DFT results

Crystal	Symmetry	Theory	Result
MnFeRh4Ga2	P4/mmm, tetragonal	DFT-r2SCAN	product of resistivity and electron mean free path along the least favourable axis 29.6 ×10⁻¹⁶ Ω m²; degree of spin polarization of the current 85 %
NiAu14Sn	Amm2, orthorhombic	DFT-r2SCAN	product of resistivity and electron mean free path along the least favourable axis 14.4 ×10⁻¹⁶ Ω m²